1. w-AlN, Tc substitutional on Al, charge -1, spin 5/2, about C3v symmetry, nucleus: Al with 4 N at 1.89 Å, 5.05 Å from the atom with the most spin: DD-PBE0 on HSE06 geometries (remark: the isotropic part lacks core polarization) a_iso(²⁷Al) 3.18 MHz, axial part b of the aluminum-27 hyperfine interaction (A∥ = A_iso + 2b) 0.34 MHz
2. theta-Al2O3, H interstitial adjacent to a F substitutional on O, charge -1, spin 1/2, on the O site with 3 Al at a mean 1.83 Å, about C1 symmetry, nucleus: Al with 3 O at 1.76 to 1.80 Å and 1 F at 1.93 Å, with the most spin: DD-PBE0 on HSE06 geometries (remark: this charge is never the stable one; the isotropic part lacks core polarization) a_iso(²⁷Al) 675 MHz, axial part b of the aluminum-27 hyperfine interaction (A∥ = A_iso + 2b) 29.8 MHz